YAP (yttrium orthoaluminate) by AM05 -> computed largest E_g near the Fermi energy 5.568 eV, computed HOMO-LUMO gap 5.568 eV
GeTe, Ga substituting for Ge in a sheet, 5.56% Ga by GGA-PBEsol -> distance between the outermost atomic planes 3.186 angstrom, average distance from the dopant site to its 5 nearest neighbors 2.942 angstrom, relative change in area per atom -0.321 %
Br₃CsTl [No. 221] by MACE-MPA-0 (machine-learned potential) -> formation energy per atom -1.27 eV atom⁻¹
Ag3Cd [Pnnm], (100) surface, 10.0 Å film by GGA-PBEsol -> work function 4.48 eV
NbScSi₂Te₈ [No. 8], neutral vacancy on the silicon sublattice (V_Si) (next to 1 Nb and 3 Te), 36-atom cell, from the pure elements by PET-OMat-S (machine-learned potential) -> formation energy 1.47 eV
GdN [Fm-3m], (001) surface, 14.8 Å film by SevenNet-0 (machine-learned potential) -> surface formation energy 0.73 J/m2
O₄SbSc [No. 82] by revPBE -> computed largest E_g near the Fermi energy 3.807 eV, computed HOMO-LUMO gap 3.807 eV
pyrite-type cobalt diselenide by r²SCAN -> density of states N(E) averaged over approximately E_F ± 0.4 eV 0.319 states/eV per atom, spin polarization near E_F 80.50 %, maximum spin magnetic moment on a single atom 1.037 μB
rutile germanium dioxide by HSE06@PBE -> computed largest E_g near the Fermi energy 2.933 eV, computed HOMO-LUMO gap 2.933 eV; vs expt.: band gap 4.6 eV (rutile)
NbTa [No. 11] by GGA-PBEsol -> formation energy per atom -0.01 eV atom⁻¹
Al₅Cu [No. 65], (100) face, 5.9 Å film by GGA-PBEsol -> average nearest-neighbor distance 2.703 angstrom, film thickness measured between the outermost atomic centers 4.196 angstrom, minimum atomic pair distance r_min 2.556 angstrom
Cd₅S₃Se₂ [No. 160] by GGA-PBE -> unit-cell parameter a 4.269 angstrom, unit-cell parameter c 52.36 angstrom, ρ 4.921 g/cm³, average nearest-neighbor distance 2.590 angstrom, minimum atomic pair distance r_min 2.566 angstrom
IrRu [No. 187], neutral iridium antisite on the ruthenium site (Ir_Ru), 36-atom cell, Ru-rich by MACE-MPA-0 (machine-learned potential) -> formation energy 0.13 eV
cubic gallium arsenide, (110) face, 4.0 Å film by GGA-PBEsol -> ionization energy 5.26 eV; vs expt.: ionisation energy 5.47 eV ((110) face, 300 K, photoelectric threshold)
Mo2WS3Se3, sheet by r²SCAN (remark: doubtful: it includes the strain energy of another functional's geometry) -> mixing enthalpy ΔH_mix with respect to WSSe and MoSSe in the same 2D structure -1.950 meV atom⁻¹
C₃Si₅, sheet by LDA -> ionization energy 5.04 eV